compound, case, functional, remark, result
CHC* + O* → C2* + OH* step on the (111) surface of Mo, -, r2SCAN+rVV10//rev-vdW-DF2, not checked against measurements, ΔE of reaction with adsorbates at infinite separation 0.27 eV
"Ru (0001), bare", "reaction PhCOOH → C7H5O2* + H* (by O-H scission; PhCOOH = benzoic acid), supercell area of 1.01 nm²", RPBE//r2SCAN+rVV10, not checked against measurements, "final-state energy with products adsorbed, relative to reactants at infinite separation -0.96 eV"
elementary step CHNH* + * → HCN* + H* on Ir(111), -, RPBE//rev-vdW-DF2, not checked against measurements, ΔE of reaction with adsorbates at infinite separation 0.54 eV
"SiO2 (amorphous, 4.1 surface F per nm²)", "reaction F* + HfCp(NMe2)3 → NMe2* + Hf(C5H5)F(NMe2)2 (HfCp(NMe2)3 = (cyclopentadienyl)tris(dimethylamido)hafnium), supercell area of 1.45 nm²", rev-vdW-DF2//r2SCAN+rVV10, not checked against measurements; one patch of a glass that a learned potential made; the slab has a lower form, "final-state energy with products adsorbed, relative to reactants at infinite separation -1.14 eV; reaction energy including product desorption, relative to the separated reactants -0.62 eV; desorption energy of the gaseous by-product 0.52 eV"
"a-HfO2 surface, no adsorbates", "etch step ClF3(g) → ClF (near the surface, with no covalent bond to it) + F (on 1 Hf) + F (on 1 O) (ClF3 breaking its Cl-F bond), cell area 1.19 nm²", rev-vdW-DF2//r2SCAN+rVV10, not checked against measurements; one patch of a glass that a learned potential made, product energy with respect to the separated reactants -2.00 eV